DFT results

Crystal	Space group	Functional	Remark	Result
the reaction Al(N(CH3)2)Cl* → Al(N(CH3)2)* + Cl* on Al/Rh-terminated RhAl(110)	-	RPBE//rev-vdW-DF2	-	activation barrier relative to the adsorbed reactant 0.50 eV
IrBr3	C2/m	r2SCAN+rVV10//rev-vdW-DF2	not checked against measurements; has imaginary modes	ΔG$_f$(200 °C) from Ir(s) and Br$_2$(g, 1 bar), harmonic approximation -0.297 eV atom⁻¹; ΔG$_f$(300 °C) from Ir(s) and Br$_2$(g, 1 bar), harmonic approximation -0.234 eV atom⁻¹; ΔG$_f$(400 °C) from Ir(s) and Br$_2$(g, 1 bar), harmonic approximation -0.171 eV atom⁻¹